Computed values

| Compound | Functional | Remark | Result |
|---|---|---|---|
| single Ru adatom on the W(110) surface whose outermost layer is one-quarter Zr | transition-state theory on r2SCAN+rVV10 | not checked against measurements; the added element's arrangement is assumed | rate per path of hopping in the easiest direction (25 °C) 1e-19 s⁻¹; rate per path of hopping in the easiest direction (100 °C) 2.2e-13 s⁻¹; rate per path of hopping in the easiest direction (250 °C) 3.5e-06 s⁻¹; rate per path of hopping in the easiest direction (400 °C) 0.034 s⁻¹ |
| the gas-phase reaction BiH2(NEtMe) → BiH2(NHMe) + C2H4 | PBE0-D3(BJ) | - | magnitude of the transition state's imaginary frequency 1302 cm-1; C-H distance in the transition state (breaking bond) 1.652 Å; N-C distance in the transition state (breaking bond) 1.533 Å; N-H distance in the transition state (forming bond) 1.171 Å |